DFT results

[DFT-PBEsol] PtCdAg2 (space group P-6m2): V/N = 16.7 Å³ per atom
[DFT-PBEsol] CdMg3TeSSe2 (space group Amm2): V/N = 27.2 Å³ per atom